DFT results

HSE gives tetragonal BaCa₂ScO₄F (space group I4/mcm, #140) a mass density of 4.373 g/cm3, an average nearest-neighbour interatomic distance of 2.202 Å, a unit cell dimension a of 6.741 Å, a unit cell dimension c of 11.54 Å and an average Sc-site bond length (4 nearest neighbors) of 1.967 Å.
PET-OMat-S (machine-learned potential) predicts that tetragonal ScVIr₆ (space group P4/mmm, #123) (+2.25% [100]/[001] shear strain) has a strain energy Es of 4.930 meV atom⁻¹ and a tangential stress of 4.748 GPa.